Calculated properties

Crystal & Space group & Theory & Remark & Result \\
\hline
LaNb₃O₉ & C2 & r2SCAN shifted to the HSE06 gap & - & onset of direct absorption at 1 per μm 4.04 eV; theoretical onset above band gap 0.50 eV; onset of direct absorption at 10 per μm 4.58 eV; direct absorption at 589 nm 0.00 per μm; efficiency of an ideal solar cell 0.5 μm thick by direct absorption 0.2 % \\
TbAu₂Si₂ & I4/mmm & r2SCAN meta-GGA & - & permittivity at 633 nm (ε1) 4.5; permittivity at 633 nm (ε2) 16 \\
BaMnSnS4 & Fdd2 & r2SCAN+rVV10 & - & net magnetic moment 0.0 μB per atom \\
Ca₂In₂Ga & C2/m & r2SCAN meta-GGA & - & interband ε2 (0.5 eV) 23; interband ε2 (0.75 eV) 20; interband ε2 (1 eV) 21; interband ε2 (1.25 eV) 24; interband ε2 (1.5 eV) 29; interband ε2 (2 eV) 26 \\
Sr₃Ni₇N₄ & Immm & r2SCAN meta-GGA & - & mean Bader charge (Sr) 1.42 e; mean Bader charge (Ni) 0.20 e; mean Bader charge (N) -1.42 e \\
MgHBr & Pbca & r2SCAN+rVV10 & - & formation energy -0.9 eV per atom \\
Ta5Nb6Pd & Immm & r2SCAN meta-GGA & - & states at the Fermi level per eV per atom of its element (Ta 5d) 0.88; states at the Fermi level per eV per atom of its element (Nb 4d) 0.89; states at the Fermi level per eV per atom of its element (Pd 4d) 0.22 \\
CaMg₂Cu₉ & P6₃/mmc & r2SCAN meta-GGA & - & resistivity times mean free path along worst axis 15.9 ×10⁻¹⁶ Ω m² \\
Ti4O3F9 & C2 & r2SCAN+U & - & mean Bader charge (Ti) 2.42 e; mean Bader charge (O) -1.04 e; mean Bader charge (F) -0.73 e \\
TlCaMnCl₅ & C2/c & r2SCAN+U+rVV10 & - & electron density of states mass 3.2 m_e; effective density of conduction states at 300 K 1.4e+20 per cm³; distance to the next conduction band of its spin 0.17 eV; hole mass 5.7 m_e; hole density of states mass 7.4 m_e; effective density of valence states at 300 K 5e+20 per cm³ \\
Ba₃Bi₄ & Cmcm & r2SCAN+rVV10 & - & absorption of a small sphere in water (400 to 700 nm) 17 μm²/μm³; absorption of a small sphere in water (700 to 1350 nm) 4.9 μm²/μm³ \\
Hf₃Nb₂B₆ & Cmmm & r2SCAN meta-GGA & - & states at the Fermi level 0.28 per eV per atom \\
Hf₃TaAl₈ & R3m & r2SCAN meta-GGA & metallic, and in good metals electrons carry most of the heat & bulk over shear modulus 1.31; longitudinal sound speed 5.93 km/s; transverse sound speed 3.65 km/s; mean sound speed 4.02 km/s; Debye temperature 469 K; minimum lattice thermal conductivity 1.1 W/(m K) \\
SrCa₄Ag & P2₁/m & r2SCAN meta-GGA & - & mean Bader basin volume (Sr) 36.5 Å³; mean Bader basin volume (Ca) 33.0 Å³; mean Bader basin volume (Ag) 76.3 Å³ \\
FeRh₄Ga₃ & P4/mmm & r2SCAN meta-GGA & - & bulk modulus 216 GPa \\
Hf3Ru2Zn & P4/mmm & r2SCAN meta-GGA & - & states at the Fermi level 0.14 per eV per atom \\